First-principles data

α-cristobalite SiO₂(101) surface with 4.9 single silanol groups per nm², band of the rock of CH3 bonded to N (mixed with the antisymmetric deformation of CH3 bonded to N; the highest in wavenumber of 3 such; 3 modes per cell) at the reacting site after the step Zn-O-H* + Hf(NMe2)4 → Zn-O-Hf(NMe2)3* + HNMe2 (earlier: ZnMe2 binds at O-H and loses Me as CH4, then H2O replaces the grafted group's Me with OH, releasing CH4), cell covering 1.6 square nanometres by GGA-PBEsol (remark: such values missed their lab check in r2SCAN+rVV10; the product may have lower forms) -> harmonic vibrational frequency (intensity-weighted average) 1231 cm⁻¹
otherwise H-passivated (110) surface of Si, band of the Ge-B stretch of BH2 bonded to Ge (one mode per cell) at the reacting site after the step BH3(g) → BH2* + H* (at two bonded surface atoms (bare Ge and bare Ge)), cell covering 1.3 square nanometres by r2SCAN+rVV10 (remark: the product may have lower forms) -> band position (harmonic approximation) 581 cm⁻¹, harmonic wavenumber ν̃ of the deuterated analogue (D instead of H) 538 cm⁻¹
bare Ir(111) surface, band of the bend of IrH bonded to 9 Ir (the lower in wavenumber of 2 such; one mode per cell) at the reacting site after the step GeH4 → GeH3* + H*, cell covering 1.0 square nanometres by rev-vdW-DF2 (remark: such values missed their lab check in r2SCAN+rVV10; the product may have lower forms) -> band position (harmonic approximation) 383 cm⁻¹
hydroxylated (1̄11) surface of monoclinic HfO₂ with 2.3 terminal OH/nm² and 2.3 bridging OH/nm², loss peak (mostly the O-H stretch of hydrogen-bonded OH bonded to two Hf) in the infrared difference spectrum (after less before, reacting groups only, field normal to the surface, 20 cm-1 line width) of the step O-H* + SiH3(NSi2H6) → O-SiH3* + disilazane, cell covering 1.3 square nanometres by r2SCAN+rVV10 (remark: such values missed their lab check in r2SCAN+rVV10; the product may have lower forms) -> band position (harmonic approximation) 3110 cm⁻¹